cubic Zr4Sr3BaO12 (space group Im-3m) by PBE0+D3(BJ) (remark: doubtful: it includes the strain energy of another functional's geometry) → excess enthalpy over a mechanical mixture of Pm-3m BaZrO3 and Pm-3m SrZrO3 0.747 meV per atom